Computed values

With r2SCAN+rVV10, we obtain for orthorhombic Mg4Fe9Cu2Cd3Al10 (Pmmm, no. 47) a shear elastic modulus of 52 GPa and a tensile modulus of 131 GPa.

Calculations on orthorhombic Fe2VO5 (Cmc21, no. 36) with r2SCAN+U yield a shear elastic modulus of 72 GPa and a tensile modulus of 190 GPa.

Calculations on cuprokalininite (CuCr2S4) with r2SCAN yield a shear elastic modulus of 42 GPa and a tensile modulus of 111 GPa.

With r2SCAN, we obtain for TiNb3C4 (Cmmm) a shear elastic modulus of 213 GPa and a tensile modulus of 517 GPa.

Calculations on WAlCN (P63mc) with r2SCAN yield a shear elastic modulus of 240 GPa and a tensile modulus of 577 GPa.

Calculations on LiMn2Al (F-43m) with r2SCAN yield a shear elastic modulus of 61 GPa and a tensile modulus of 137 GPa.

Calculations on LiCaGe3 (P-3m1) with PBEsol yield a shear elastic modulus of 26 GPa and a tensile modulus of 67 GPa.

With r2SCAN+U, we obtain for CoB2O4 (C2/c) a shear elastic modulus of 104 GPa and a tensile modulus of 265 GPa.

With r2SCAN, we obtain for monoclinic MgInF5 (C2/c, no. 15) a shear elastic modulus of 42 GPa and a tensile modulus of 109 GPa.

Calculations on WC-type TaAs with PBEsol yield a shear elastic modulus of 114 GPa and a tensile modulus of 286 GPa.

Calculations on cubic MnRu3Si4 (Im-3m, no. 229) with r2SCAN yield a shear elastic modulus of 108 GPa and a tensile modulus of 286 GPa.

With r2SCAN+rVV10, we obtain for trigonal MnScAlSe4 (P3m1, no. 156) a shear elastic modulus of 19 GPa and a tensile modulus of 50 GPa.